Computed values

orthorhombic PtRhB (space group Pmn2₁) by r²SCAN -> C11 336 GPa, C12 208 GPa, C13 193 GPa, C22 324 GPa, C23 233 GPa, C33 341 GPa